Simulation summary

hydroxylated m-HfO₂(001) at a bridging OH coverage of 7.6 nm⁻², surface Hf atom (bonded to 6 O, and to F of the adsorbate; 1.1 Å below the adsorbate-free surface's top heavy atom) beside reacted MoF6 (split into F5MoO (with O from the slab, on Hf) and F (on Hf)), coverage = 0.95/nm2 / r2SCAN ΔSCF on r2SCAN+rVV10 geometries (remark: its lab check passed, but had no case like this; other products may be lower; less sure for a transition metal in a compound) / core-level Hf 4f7/2 binding-energy shift (relative to the substrate's own line): 0.01 eV / initial-state part of the Hf 4f7/2 shift (relative to the substrate's own line): -0.24 eV / final-state (screening) part of the Hf 4f7/2 shift (relative to the substrate's own line): 0.25 eV
hydroxylated (0001) slab of wurtzite ZnO (bridging OH: 5.6 nm⁻²), Hf atom (bonded to 4 Cl, and to O of the surface) of intact adsorbed HfCl4, coverage = 0.92/nm2 / r2SCAN ΔSCF on r2SCAN+rVV10 geometries (remark: not checked against measurements; the slab has an unscreened polarization field; a bond of the surface opens; less sure, as electrons probably drifted into a level that the hole pulls down; less sure for a transition metal in a compound) / core-level Hf 4f7/2 binding-energy shift (relative to Hf bonded to 4 Cl in gaseous HfCl4): -4.07 eV / final-state (screening) part of the Hf 4f7/2 shift (relative to Hf bonded to 4 Cl in gaseous HfCl4): -1.19 eV
hydroxylated α-cristobalite SiO₂(101) (single silanols, 4.9 OH/nm²), Hf atom (in Cl2Hf; bonded to 2 Cl, and to 2 O of the surface) of the adsorbed product of the step O-HfCl3* + H → O-HfCl2* + HCl (earlier: HfCl4 binds at O-H and loses Cl as HCl), coverage = 0.61/nm2 / PBEsol ΔSCF on r2SCAN+rVV10 geometries (remark: not checked against measurements; the product may have lower forms; about the mean of a spin-split line; less sure for a transition metal in a compound) / core-level Hf 4f7/2 binding-energy shift (relative to Hf bonded to 4 Cl in gaseous HfCl4): -1.87 eV
hydroxylated bixbyite Y2O3(111), with 3.1 bridging OH per nm², Hf atom (in Cl3Hf; bonded to 3 Cl, and to 3 O of the surface) of reacted HfCl4 (split into Cl3Hf (on O and Y) and Cl (on Y)), coverage 0.52 per nm² / HSE06 ΔSCF on r2SCAN+rVV10 geometries (remark: not checked against measurements; other products may be lower; less sure for a transition metal in a compound) / core-level Hf 4f7/2 binding-energy shift (relative to Hf bonded to 4 Cl in gaseous HfCl4): -4.05 eV